According to LAK + a wind-force scattering model, the jump of one solute Ag atom into a neighboring Ru vacancy in hexagonal Ru (#194) (jump distance 2.7 Å, fractional displacement (1, 1, 0)) (remark: the same calculation in r2SCAN missed its lab check; the calculated sign isn't robust; its sign is often wrong in transition metals) has an electron-wind parameter K = ρZ_wind for I ∥ jump vector, counted negative when the wind drives the atom along the electron flow of 0.000 uOhm cm.
According to LAK + a wind-force scattering model, the jump of one solute Hf atom into a neighboring Au vacancy in cubic Au (#225) (jump distance 2.92 Å, fractional displacement (0, 0.5, 0.5)) (remark: the same calculation in r2SCAN missed its lab check; may depend on the cell's size) has an electron-wind parameter K = ρZ_wind for I ∥ jump vector, counted negative when the wind drives the atom along the electron flow of -321 uOhm cm.
According to LAK + a wind-force scattering model, the jump of one solute Zn atom into a neighboring W vacancy in W (Im-3m) (2.74 Å jump with fractional vector 0.5, 0.5, 0.5) (remark: the same calculation in r2SCAN missed its lab check; the calculated sign isn't robust; its sign is often wrong in transition metals) has an electron-wind parameter K = ρZ_wind for I ∥ jump vector, counted negative when the wind drives the atom along the electron flow of -23 uOhm cm.
According to LAK + a wind-force scattering model, the jump of one solute Ni atom into a neighboring Al vacancy in cubic Al (#225) (jump distance 2.83 Å, fractional displacement (0, 0.5, 0.5)) (remark: the same calculation in r2SCAN missed its lab check) has an electron-wind parameter K = ρZ_wind for I ∥ jump vector, counted negative when the wind drives the atom along the electron flow of -269 uOhm cm.
At the r2SCAN + a wind-force scattering model level, the jump of one solute Ti atom into a neighboring Cu vacancy in cubic Cu (#225) (jump distance 2.53 Å, fractional displacement (0, 0.5, 0.5)) (remark: this method missed its lab check) shows an electron-wind parameter K = ρZ_wind for I ∥ jump vector, counted negative when the wind drives the atom along the electron flow of -320 uOhm cm.
According to LAK + a wind-force scattering model, the jump of one solute Mg atom into a neighboring Ta vacancy in cubic Ta (#229) (jump distance 2.86 Å, fractional displacement (0.5, 0.5, 0.5)) (remark: the same calculation in r2SCAN missed its lab check; its sign is often wrong in transition metals) has an electron-wind parameter K = ρZ_wind for I ∥ jump vector, counted negative when the wind drives the atom along the electron flow of 25 uOhm cm.
At the r2SCAN + a wind-force scattering model level, the jump of one solute V atom into a neighboring Ag vacancy in Ag (Fm-3m) (2.9 Å jump with fractional vector 0, 0.5, 0.5) (remark: this method missed its lab check; rough, as its electronic state may switch along the path; the functionals differ widely; not relaxed in its magnetic state) shows an electron-wind parameter K = ρZ_wind for I ∥ jump vector, counted negative when the wind drives the atom along the electron flow of -357 uOhm cm.